DFT results

When CoFe₁₂Ni₃ (Pm3̄m) is calculated with HSE06 (remark: doubtful: it includes the strain energy of another functional's geometry), the mixing enthalpy with respect to Fm3̄m Fe₃Co and Fm3̄m Fe₃Ni is -19.45 meV per atom.